Computed values

With r2SCAN with HSE06 band edges, we obtain for interstitial H (H_i) in monoclinic Cu2MgSiTeSe3 (Cm) a (-1/+1) thermodynamic transition level above the valence band edge of 0.63 eV and a (-1/+1) thermodynamic transition level below the conduction band edge of 1.15 eV. Calculations on tetragonal Pt5InP(100) (P4/mmm) (terminated by Pt3P over Pt2In) with DFT (r2SCAN) yield a work function Φ of 5.41 eV. Calculations on the (100) surface of LaCuMgSe3 (P21/m) (ending in Se over Mg, from the bulk band edges) with hybrid DFT (HSE06) yield an ionization energy of 5.91 eV. With hybrid DFT (HSE06), we obtain for an Al vacancy (V_Al) in pyrope (Mg3Al2Si3O12) a (-3/-1) thermodynamic transition level above the valence band edge of 1.97 eV and a (-3/-1) thermodynamic transition level below the conduction band edge of 5.08 eV. With r2SCAN+rVV10, we obtain for a neutral Te vacancy (V_Te) in orthorhombic GeTe (Pnma) (Te-rich) an E_form of 1.83 eV. With r2SCAN+rVV10, we obtain for monoclinic Zn(BF4)2(100) (C2/c) (terminated by F over F and BF, from the bulk band edges) an ionization energy of 10.41 eV. With r2SCAN with HSE06 band edges, we obtain for a native N interstitial (N_i) in tetragonal BeGeN2 (I-42d) a (+1/+2) thermodynamic transition level above the valence band edge of 0.60 eV, a (+1/+2) thermodynamic transition level below the conduction band edge of 3.86 eV, a (0/+1) thermodynamic transition level above the valence band edge of 2.14 eV, a donor ionization energy (0/+1) of 2.32 eV, an acceptor ionization energy (-1/0) of 2.91 eV and a (-1/0) thermodynamic transition level below the conduction band edge of 1.55 eV. With DFT (r2SCAN), we obtain for germanium dissolved at low concentration in tetragonal BaNb7O9 (P4/mmm) (remark: it replaces Nb) a solution enthalpy at the solid solubility limit of 4.18 eV and a ΔV on adding the solute of 2.3 Å³ per solute atom. With DFT (r2SCAN), we obtain for Hf-site Ga next to interstitial H (Ga_Hf–H_i) in monoclinic HfZrO4 (Pc) (an ordered alloy) a metastable acceptor ionization energy (-1/0) of 4.37 eV and a metastable (-2/-1) thermodynamic transition level above the valence band edge of 2.57 eV. Calculations on monoclinic VOF3(100) (P21/c) (terminated by F over O) with r2SCAN+rVV10 yield a cleavage energy of 16.1 meV/Å^2 and a mean in-plane tensile surface stress of 0.1 N/m. With hybrid DFT (HSE06), we obtain for Hf-site In (In_Hf) in ferroelectric orthorhombic HfO2 (remark: some electrons of In_Hf(-3) may be the host's own; the host may rearrange around In_Hf(-3)) a net spin magnetic moment ms at defect charge -3 of 0 Bohr magnetons. With hybrid DFT (HSE06), we obtain for a random alloy of Ti0.897Zr0.103S2 (P-3m1) a separation between the VBM and the conduction-band edge close to wave vector (0, 0.35, 0.33) of 0.93 eV. With DFT (r2SCAN), we obtain for migration of the As interstitial in zinc-blende ZnS (+1 charge state) a barrier to long-range migration in three dimensions of 0.75 eV. Calculations on orthorhombic Li2FeBr4(010) (Cmmm) (terminated by a half layer of FeBr2 over Br) with r2SCAN+U yield a surface formation energy of 0.17 J m-2. Calculations on interstitial Zr in ZrNBr (R-3m) with r2SCAN+rVV10 with HSE06 band edges (remark: further charges may be stable) yield a (+3/+4) thermodynamic transition level above the valence band edge of 0.89 eV, a (+3/+4) thermodynamic transition level below the conduction band edge of 1.48 eV, a (+2/+3) thermodynamic transition level above the valence band edge of 2.00 eV and a (+2/+3) thermodynamic transition level below the conduction band edge of 0.36 eV. With r2SCAN with HSE06 band edges, we obtain for S on the Zn site (S_Zn) in orthorhombic Dy2ZnS4 (Pnma) a free-to-bound emission linewidth at 300 K (electron capture in charge state -1) of 0.45 eV. With r2SCAN with HSE06 band edges, we obtain for Pr on In's site in In2GeS4 (Pnma) (site 4c at 0.07 0.25 0.1, in the growth that favours it most) a defect formation energy of the 0 charge state for EF at the valence band edge of 0.88 eV. Calculations on the (100) surface of SrTm2O4 (Pnma) (ending in half a plane of Sr over O, O, Tm2O, O, O, Tm2O, O, O, 2 Sr and O, from the bulk band edges) with DFT (r2SCAN) (remark: 4f levels left out) yield a conduction band minimum below the vacuum level of -0.19 eV. Calculations on orthorhombic Y11Ni4In9(100) (Cmmm) (terminated by 2 In (out of Ni2In2) over a half layer of Y, Y, 2 Ni (out of Ni2In2) and 2 In) with DFT (r2SCAN) yield a surface formation energy of 1.27 J m-2. Calculations on tetragonal Tb2MgGe2(100) (P4/mbm) (terminated by a half layer of Mg over Ge) with DFT (r2SCAN) yield a work function Φ of 3.86 eV. Calculations on the (100) surface of CaZnSbF (P4/nmm) (ending in CaZnSbF over CaZnSbF) with DFT (r2SCAN) yield an energy of occupied surface states above the valence band maximum of 0.39 eV and a mean in-plane tensile surface stress of -0.6 N/m. With r2SCAN with HSE06 band edges, we obtain for Ce on Y's site in Y4GeO8 (Pnma) (site 4c at 0.02 0.25 0.03) an unpaired electron number in the q = +1 state of 0.00, an unpaired electron number in the q = 0 state of 1, an unpaired electron number in the q = -1 state of 0.00 and an unpaired electron number in the q = -3 state of 0.00. With DFT (r2SCAN), we obtain for Al and Ga on each other's sites in Ga4Al5 (Cmmm) (charge: 0) a formation energy of a close antisite pair of -0.03 eV. Calculations on Si-site Al next to Si-site Ge (Al_Si–Ge_Si) in 4H-SiC with DFT (r2SCAN) yield a relative energy of the most stable configuration found at 4.36 Å separation (q = -1, closest pair set to zero) of -0.06 eV. Calculations on migration of the Ga interstitial in corundum Al2O3 (+1 charge state) with RPA+ on r2SCAN's orbitals (remark: this method missed its lab check) yield an E_mig for diffusion in three dimensions of 1.86 eV. With hybrid DFT (HSE06), we obtain for Te-site N (N_Te) in stannite Cu2CdSiTe4 an acceptor ionization energy (-1/0) of 0.04 eV and a (-1/0) thermodynamic transition level below the conduction band edge of 1.25 eV. With DFT (r2SCAN), we obtain for a native O interstitial next to a native O interstitial (O_i–O_i) in cubic Y2O3 a binding energy of the complex ((O_i–O_i)•• from O_i• + O_i•, positive = bound) of -0.12 eV, a binding energy of the complex ((O_i–O_i)• from O_i× + O_i•, positive = bound) of 0.30 eV, a binding energy of the complex ((O_i–O_i)× from O_i× + O_i×, positive = bound) of 0.10 eV and a binding energy of the complex ((O_i–O_i)′′ from O_i′′ + O_i×, positive = bound) of 0.35 eV. With DFT (r2SCAN), we obtain for a neutral N vacancy in Ti7NbN8 (Fm-3m) (site 24e at 0.25 0 0, N-rich) an E_form of 2.73 eV. With hybrid DFT (HSE06), we obtain for monoclinic KNdGeS4(10-4) (P21) (terminated by K (out of K2Nd2Ge2) over S, a half layer of K2Nd2Ge2, 3 S, S, 3 S, KNd2Ge2 (out of K2Nd2Ge2) and 3 S, from the bulk band edges) (remark: 4f levels left out) an ionization energy of 4.63 eV. Calculations on hexagonal GaVO3(0001) (P63/mmc) (terminated by a half layer of GaO over O) with r2SCAN+U yield a theoretical surface gap of 1.31 eV. With r2SCAN+rVV10 with HSE06 band edges, we obtain for Si on Ga's site in AgGaTeSe (Cc) (in the growth that favours it most) (remark: further charges may be stable) a defect formation energy of the +1 charge state for EF at the valence band edge of 0.06 eV and a defect formation energy of the -1 charge state for EF at the valence band edge of 2.45 eV. With r2SCAN with HSE06 band edges, we obtain for Tl-site K (K_Tl) in orthorhombic TlHCO2 (Pnna) (in equilibrium with the phases into which the crystal would decompose) (remark: further charges may be stable) a formation energy ΔEf with the Fermi level at the center of the bandgap of 0.37 eV.